DFT results

Compound  Symmetry  Theory  Remark  Direction-averaged hole mass mh (harmonic mean) [m₀]
Li2HgSiS2Se2  Fmm2, orthorhombic  GGA-PBEsol  doubtful  0.972